Calculated properties

According to ωB97M-V/C-PCM//B3LYP-D4, the aqueous reaction H2O + H16GeSi9 (SMILES [SiH2]1[SiH]2[SiH2][SiH]3[SiH2][SiH]1[SiH2][GeH]([SiH2]2)[SiH2]3) → H18GeOSi9 (SMILES O[SiH2][SiH]1[SiH2][SiH]2[SiH2][GeH2][SiH2][SiH]([SiH2]1)[SiH2]2) (in pure water, 1 M undissociated molecules, continuum solvation only) (remark: checked against only a few measurements) has a Gibbs free energy change for the reaction at 25 °C of -13.9 kJ/mol.